First-principles data

Cu6 S5 Se1 in No. 156 was studied in MACE-MPA-0 (machine-learned potential), where its frequency of the lowest Γ-point optical mode (negative values denote imaginary frequencies) equals 30.70 cm⁻¹. La1 Rb1 S2 in No. 166 (+2% equibiaxial strain in (0001), other strain components zero) was studied in WC, where its frequency of the lowest Γ-point optical mode (negative values denote imaginary frequencies) equals 63.31 cm⁻¹. Be2 Cd5 S7 in No. 160 was studied in PET-OMat-S (machine-learned potential), where its frequency of the lowest Γ-point optical mode (negative values denote imaginary frequencies) equals 26.17 cm⁻¹. Within DFT (PBEsol), titanium(IV) oxide in No. 62 ((001) biaxial strain, ε = -3%) is found to have a frequency of the lowest Γ-point optical mode (negative values denote imaginary frequencies) of 31.78 cm⁻¹, an orientationally averaged electronic relative permittivity εr,∞ of 4.380 and a direction-averaged n(0) of 2.093. In the lab, unstrained TiO2 (phase not stated) shows a refractive index of 2.7 (at 632 nm, 298 K). In the lab, unstrained TiO2 (rutile, P42/mnm) shows an electronic permittivity of 7.37 (weighted mean over directions). Cs2 I3 Rb1 in No. 139 was studied in DFT (PBE), where its frequency of the lowest Γ-point optical mode (negative values denote imaginary frequencies) equals 18.22 cm⁻¹ and its orientationally averaged electronic relative permittivity εr,∞ equals 2.701. Within PET-OMat-S (machine-learned potential), Al2 Ga1 In1 P4 in No. 156 ((0001) biaxial strain, ε = -1.5%) is found to have a frequency of the lowest Γ-point optical mode (negative values denote imaginary frequencies) of 54.39 cm⁻¹. GeSi3 in P-4m2 (on the lattice of SnSi3) was studied in PET-OMAD-S (machine-learned potential), where its frequency of the lowest Γ-point optical mode (negative values denote imaginary frequencies) equals 133.7 cm⁻¹. A 2D slab of Se1 Sn1 Te1 was studied in SevenNet-l3i5 (machine-learned potential), where its frequency of the lowest Γ-point optical mode (negative values denote imaginary frequencies) equals -32.42 cm⁻¹. Within DFT (PBEsol), Mo2 Nb1 in No. 164 is found to have a frequency of the lowest Γ-point optical mode (negative values denote imaginary frequencies) of 204.0 cm⁻¹. Within MACE-MPA-0 (machine-learned potential), PtCu5 in R-3m is found to have a frequency of the lowest Γ-point optical mode (negative values denote imaginary frequencies) of -29.10 cm⁻¹. Within DFT (r2SCAN), hexagonal La2O3 in P-3m1 is found to have a frequency of the lowest Γ-point optical mode (negative values denote imaginary frequencies) of 102.2 cm⁻¹, an orientationally averaged electronic relative permittivity εr,∞ of 4.450, a direction-averaged n(0) of 2.110 and a Δn (ne − no) of -0.028. Experiment gives it an electronic permittivity of 4 (from refractive index squared) and a refractive index of 2. Co1 Cu1 Ti1 in No. 74 was studied in PET-OMat-S (machine-learned potential), where its frequency of the lowest Γ-point optical mode (negative values denote imaginary frequencies) equals -77.76 cm⁻¹. Mo1 O9 W2 in No. 65 was studied in PET-MAD-S 1.6 (machine-learned potential), where its frequency of the lowest Γ-point optical mode (negative values denote imaginary frequencies) equals -351.9 cm⁻¹. Pb4 S1 Se3 in No. 25 was studied in DFT (LDA) (remark: doubtful), where its frequency of the lowest Γ-point optical mode (negative values denote imaginary frequencies) equals -30.87 cm⁻¹. Within PET-OMat-S (machine-learned potential), ScTaV4 in F-43m is found to have a frequency of the lowest Γ-point optical mode (negative values denote imaginary frequencies) of 67.48 cm⁻¹. Within DFT (PBE), C5 Nb1 Si4 in No. 156 is found to have a frequency of the lowest Γ-point optical mode (negative values denote imaginary frequencies) of 48.21 cm⁻¹.